Simulation summary

At the hybrid DFT (HSE06) level, SrAgK2Cl5 [Cmc21, No. 36] shows a theoretical band gap of 4.55 eV.